Computed values

bare W(110) slab, reaction C4H9S* → C4H9* + S* at a full inhibitor layer of butanethiol (bound by BuSH → C4H9S* + ½ H2; 6.1 per nm²), 1.48 nm² cell / r2SCAN+rVV10 (remark: this method missed its lab check on layers' densities and losses) / activation barrier 0.47 eV